First-principles data

We ran r²SCAN on a (100)-oriented Ni2AuIn2 surface in P4/mbm (10.3 Å film) and found that its work function is 4.25 eV.

Experimentally, Mo2C (phase not stated) has a work function of 4.74 eV. When a (10-10)-oriented molybdenum hemicarbide surface in P-31m (9.0 Å film) is calculated with HSE, the work function is 4.56 eV.

We ran r²SCAN on a (110)-oriented Sr4Mg3Ag surface in P4/mmm (8.6 Å film) and found that its work function is 2.79 eV.

We ran MS2 on an isolated sheet of hafnium(IV) telluride in R-3m (3 layers) (remark: doubtful) and found that its work function is 4.90 eV.

When a (10-10)-oriented Sc3IrGa2Al3 surface in P-62m (17.2 Å film) is calculated with HSE, the work function is 3.64 eV.

We ran r2SCAN+SOC on the (10-10) surface of TiRuP in P-62m (16.1 Å film) and found that its work function is 3.89 eV.

When a (110)-oriented AuAgSb surface in F-43m (4.5 Å film) is calculated with r²SCAN (remark: doubtful), the work function is 4.76 eV.

When a (110)-oriented Ir4Rh4Ni surface in I4/mmm (11.3 Å film) is calculated with HSE, the work function is 5.30 eV.

We ran DFT-LDA on a (10-11)-oriented RuPt2Al4 surface in R-3m (10.8 Å film) and found that its work function is 4.60 eV.

We ran HISS on a (001)-oriented film of Nb2Ru (about 10 Å thick) and found that its work function is 4.21 eV.

We ran r2SCAN+rVV10 on a (100)-oriented Cr2MnZnF8 surface in C2/m (10.2 Å film) (remark: not the ground state; doubtful) and found that its work function is 3.14 eV.

We ran HISS on a (010)-oriented NiAu5In4 surface in C2/m (8.0 Å film) and found that its work function is 4.38 eV.